DFT results

According to DFT (r2SCAN), AuRh7 (space group Fm-3m) (uniaxial strain ε = -2.4% along [110]) has a volume per atom of 14.0 Å³/atom.
According to DFT-PBEsol, Ti4Ag3Au5 (space group I4mm) (ordered, space group I4mm, 30% unlike pairs) has a volume per atom of 16.7 Å³/atom.